Computed values

[PBEsol+D3(BJ)] CaSrTe2 (P4/mmm, #123), (110) surface plane, 19.4 Å film: surface energy per unit area = 0.62 J m-2
[DFT-PBEsol] Pd (Fm-3m), Al substituting for Pd, 1 in 27: substitution energy = -2.96 eV
[PET-OMat-S (machine-learned potential)] scheelite-type WCaO4, (001) surface plane, 11.5 Å film: surface energy per unit area = 0.41 J m-2
[PBE+U+D3(BJ)] Zn4TeS3 (P-43m): average volume per atom = 21.6 A^3/atom